beta-silicon nitride, B_N, B relaxed away from the 2c N site (site on the triad axis), neutral charge state, 1E20 defects/cc, mean over directions by r2SCAN + T-matrix and Boltzmann transport (remark: this method missed its lab check; this method makes the pure crystal's conductivity far too high) => added thermal resistivity at 300 K 2.6 m K/kW